DFT results

ZrSiC₂ (#8) | LDA | hole mass (harmonic mean over directions): 1.653 m_e
Al₃As₂Sb (#156), -1.5% uniaxial strain parallel to [0001] | PBEsol | lattice constant a: 4.145 Å | lattice constant c: 9.987 Å | density: 3.940 g/cm³ | mean distance to the nearest neighbour: 2.480 Å | shortest distance from As to its first shell of neighbours: 2.445 Å | longest distance from As to its first shell of neighbours: 2.503 Å